HISS+SOC run on CsBeF3 [P212121], (100) surface, 9.6 Å film finished: calculated electronic band gap = 8.73 eV